Simulation summary

compound  space group  case  method  result  experiment
C4H5Br3O3  #2  at 6 GPa  r2SCAN+D3(BJ)-ATM+SOC  calculated minimum direct band gap 3.417 eV  -
CO2-III  Cmce  -2.4% uniaxial strain along [100]  GLLB-SC  calculated minimum direct band gap 11.61 eV  -
rock salt quicklime  #225  -3.6% biaxial strain in the (110) plane  rVV10  calculated minimum direct band gap 3.766 eV  unstrained CaO (NaCl structure, Fm-3m): smallest direct gap = 6.88 eV (2 K, at X)
InScY6N8  #10  -  r²SCAN  calculated minimum direct band gap 0.906 eV  -
BiLi3O4  #121  -  HSE06  calculated minimum direct band gap 3.122 eV; harmonic mean of the directional hole effective masses 1.192 mₑ  -
Al2BiLaO6  #164  -  HSE06  calculated minimum direct band gap 3.833 eV; median of the energy distribution of optical transitions 9.157 eV  -
C14H8O2  P21/c  at 0.5 GPa  r2SCAN0  calculated minimum direct band gap 4.310 eV  -
Bi2O2ClBr  -  two-dimensional (2D) nanosheet, +2% biaxial strain in its plane  HSE06  calculated minimum direct band gap 3.850 eV  -